At the PET-OMat-S (machine-learned potential) level, a neutral Ga vacancy in GaAl3N2As2 (Pm) (32-atom cell, from the pure elements) shows a formation enthalpy of 2.46 eV.
At the r2SCAN level, a neutral calcium-site vacancy (2-fold site) in cubic Ca4Ir (Pm-3m) (supercell size: 40 atoms, chemical potential limit: Ca-rich) (remark: doubtful) shows a formation enthalpy of -0.08 eV.
At the PET-OMat-S (machine-learned potential) level, a neutral oxygen-site vacancy in SOD-zinc oxide (supercell size: 24 atoms, chemical potential limit: Zn-rich) shows a formation enthalpy of 1.02 eV.
At the PBEsol level, a neutral oxygen-site vacancy (next to 2 Ti) in tetragonal Ba2TiNbO6 (P4/mmm) (30-atom host supercell, chemical potentials taken from the elemental phases) shows a formation enthalpy of 6.08 eV.
According to PBEsol, a neutral Pd vacancy (10-fold site) in Pd3Pb2Te2 (Pmmn) (28-atom cell, from the pure elements) has a formation enthalpy of 0.78 eV.
According to LDA, a neutral Ga vacancy (site 5 of 5) in Ga8PAs7 (Pmm2) (32-atom cell, from the pure elements) (remark: doubtful: it includes the strain energy of another functional's geometry) has a formation enthalpy of 3.71 eV.
According to PBEsol, a neutral sulfur-site vacancy (site 1 of 6) in trigonal Cd4HgZnS6 (P3m1) (36-atom host supercell, chemical potentials taken from the elemental phases) has a formation enthalpy of 2.81 eV.
According to MACE-MPA-0 (machine-learned potential), a neutral Ag-on-Cr antisite in Cr4AgZnS8 (I-4m2) (28-atom cell, from the pure elements) has a formation enthalpy of 2.85 eV.
At the LDA level, a neutral He interstitial in LiBa3Nb2O9 (P-3m1) (30-atom cell, from the pure elements) (remark: doubtful: it includes the strain energy of another functional's geometry) shows a formation enthalpy of -0.36 eV.
According to N12, a neutral indium-site vacancy (site 1 of 2) in trigonal In2Ga6N7As (P3m1) (48-atom host supercell, chemical potentials taken from the elemental phases) (remark: doubtful: it includes the strain energy of another functional's geometry) has a formation enthalpy of 4.57 eV.
At the SevenNet-0 (machine-learned potential) level, a neutral rhodium-site vacancy (site 2 of 2) in tetragonal Rh2PtAl (I-4m2) (32-atom host supercell, chemical potentials taken from the elemental phases) shows a formation enthalpy of 0.93 eV.
At the PBEsol level, a neutral strontium-site vacancy in tetragonal Cs2SrMgBi2 (P-4m2) (24-atom host supercell, chemical potentials taken from the elemental phases) shows a formation enthalpy of 3.31 eV.
According to PBEsol, a neutral Al interstitial in ZrTa3Al2C2 (P3m1) (32-atom cell, from the pure elements) has a formation enthalpy of 1.26 eV.
According to HSE06, a neutral Zr vacancy (site 2 of 2) in Zr2TiSiO8 (Cmm2) (48-atom cell, from the pure elements) has a formation enthalpy of 16.43 eV.
At the r2SCAN+SOC level, a neutral In vacancy (site 1 of 2) in In3GaN2As2 (Amm2) (32-atom cell, from the pure elements) (remark: doubtful: it includes the strain energy of another functional's geometry) shows a formation enthalpy of 3.08 eV.
At the WC level, a neutral F vacancy (4-fold site) in KLi2F3 (I4/mmm) (54-atom cell, from the pure elements) (remark: doubtful: it includes the strain energy of another functional's geometry) shows a formation enthalpy of 6.87 eV.